Simulation summary

When Sc$_2$TaC$_2$ (C2/c, No. 15) ((001) plane strained biaxially by -1%) is calculated with r²SCAN, the density of states within about 0.2 eV of the Fermi level is 0.345 states/eV per atom, the energy relative to the unstrained cell is 3.112 meV/atom and the mean in-plane stress, positive in tension is -3.509 GPa. We ran r²SCAN on Mn$_5$Pt$_4$Au (P4/mmm, No. 123) (remark: not the ground state) and found that its density of states within about 0.2 eV of the Fermi level is 0.301 states/eV per atom, its shear modulus (Hill average) is 70.77 GPa, its Young's modulus (Hill average) is 185.8 GPa, its elastic constant C11 is 264.4 GPa, its elastic constant C12 is 97.20 GPa and its elastic constant C13 is 139.3 GPa. When SnTe$_2$ (tin ditelluride) (R-3m, No. 166) (at 2 GPa) is calculated with r2SCAN+D3(BJ), the density of states within about 0.2 eV of the Fermi level is 0.354 states/eV per atom. We ran PBEsol on Ru$_2$AgCu$_3$ (Amm2, No. 38) and found that its density of states within about 0.2 eV of the Fermi level is 1.127 states/eV per atom, its shear modulus (Hill average) is 51.76 GPa, its Young's modulus (Hill average) is 142.9 GPa, its Poisson's ratio (Hill average) is 0.380, its longitudinal speed of sound in a polycrystal is 5.041 km/s and its transverse speed of sound in a polycrystal is 2.217 km/s. When IrPt$_5$ (C2/m, No. 12) (at 12 GPa) is calculated with HSE06, the density of states within about 0.2 eV of the Fermi level is 0.984 states/eV per atom. We ran PBEsol on TaAg5 (P4/mmm) and found that its density of states within about 0.2 eV of the Fermi level is 0.556 states/eV per atom. We ran HSE06 on Au2Pb3 (P63/mmc) (+0.5% biaxial strain in the (0001) plane) and found that its density of states within about 0.2 eV of the Fermi level is 0.447 states/eV per atom, its energy relative to the unstrained cell is 0.215 meV/atom and its mean in-plane stress, positive in tension is 0.234 GPa. We ran PBEsol on BeHgCuSe$_3$ (Imm2, No. 44) and found that its density of states within about 0.2 eV of the Fermi level is 0.362 states/eV per atom.